Simulation summary

| compound | space group | theory | ε2^inter(0.5 eV) | ε2^inter(0.75 eV) | ε2^inter(1 eV) | ε2^inter(1.25 eV) | ε2^inter(1.5 eV) | ε2^inter(2 eV) |
|---|---|---|---|---|---|---|---|---|
| Cu3Zn | Pmmn | r²SCAN | 5.3 | 4.9 | 8.6 | 22 | 21 | 6.3 |